Computed values

Compound	System	Method	Remark	γ_surf (mean of both faces, relative to the equally strained crystal and free H2O at 0 K) [J/m^2]	Energy relative to the bulk monoclinic (P21/c) phase without strain and free H2O at 0 K [meV per cation]	Energy of the equally strained parent crystal relative to the unstrained bulk monoclinic (P21/c) phase [meV per cation]
polar o-phase (Pca21) Hf₀.₅Zr₀.₅O₂ (011) film with 8 layers of metal ions and vacuum on both sides	polar axis c, Hf and Zr in alternate planes, at -3% biaxial strain, with 1 × (OH⁻ added on the positive face and H⁺ added on the negative face) per 35 Å² cell	PBEsol on r2SCAN+rVV10 geometries	not checked against measurements	1.05	409.6	121.2